Simulation summary

Task: estimate the r²SCAN+rVV10 result for a rutile-type SnO2(110) slab with 3.1 HF per nm² adsorbed on its originally bare surface (1.29 nm² cell) (remark: from a provisional projection; sensitive to the slab's thickness).
Answer: average H–O ICOHP of added H bonded to 1 O -9.15 eV and ⟨ICOBI⟩(H–O), added H, CN_O = 1 0.74